Calculated properties

PET-MAD-S 1.6 (machine-learned potential) run on Hf1 S6 Se2 Sn3 (No. 166) finished: bulk modulus = 43 GPa